{"compound": "gaseous TiCl3⁻", "system": "triplet, anion of: titanium trichloride", "method": "PBE0-D3(BJ)//ωB97X-D3(BJ)", "remark": "the singlet is spin-contaminated, so the true gap is probably about twice this", "electronic energy of the singlet relative to the triplet [eV]": 0.29}
{"compound": "gaseous MoF4", "system": "name: molybdenum tetrafluoride", "method": "r²SCAN-D4//ωB97X-D3(BJ)", "remark": "the singlet is spin-contaminated, so the true gap is probably about twice this", "electronic energy of the singlet relative to the triplet [eV]": 0.48}
{"compound": "gaseous Ni(MeCp)(OH)", "system": "name: hydroxo(methylcyclopentadienyl)nickel", "method": "r²SCAN-D4//ωB97X-D3(BJ)", "remark": "the singlet is spin-contaminated, so the true gap is probably about twice this", "electronic energy of the singlet relative to the triplet [eV]": 0.38}
{"compound": "gaseous RhOI2⁻", "system": "triplet, anion of: diiodooxorhodium", "method": "r²SCAN-D4//ωB97X-D3(BJ)", "remark": "the singlet is spin-contaminated, so the true gap is probably about twice this", "electronic energy of the singlet relative to the triplet [eV]": 0.26}